Computed values

- BaZnF$_{4}$(010) [Cmc2$_{1}$]/YN(100) [Fm-3m] heterojunction: r2SCAN+rVV10 with HSE06 band edges valence band offset (BaZnF$_{4}$ relative to YN) -5.62 eV, conduction band offset (BaZnF$_{4}$ relative to YN) 0.482 eV
- Fm-3m Ar(111) on P-3m1 CaCd2Sb2(0001): r2SCAN+rVV10 with HSE06 band edges valence band offset (Ar relative to CaCd$_{2}$Sb$_{2}$) -7.17 eV, conduction band offset (Ar relative to CaCd$_{2}$Sb$_{2}$) 2.67 eV
- Mg$_{2}$SiO$_{4}$(100) [Pnma]/RbDyO$_{2}$(0001) [R-3m] heterojunction: r2SCAN+rVV10 with HSE06 band edges (remark: 4f levels left out) valence band offset (Mg$_{2}$SiO$_{4}$ relative to RbDyO$_{2}$) -3.61 eV, conduction band offset (Mg$_{2}$SiO$_{4}$ relative to RbDyO$_{2}$) -1.86 eV
- SrF$_{2}$(111) [Fm-3m]/Li$_{2}$S(111) [Fm-3m] heterojunction: r2SCAN+rVV10 with HSE06 band edges valence band offset (SrF$_{2}$ relative to Li$_{2}$S) -4.22 eV, conduction band offset (SrF$_{2}$ relative to Li$_{2}$S) 0.524 eV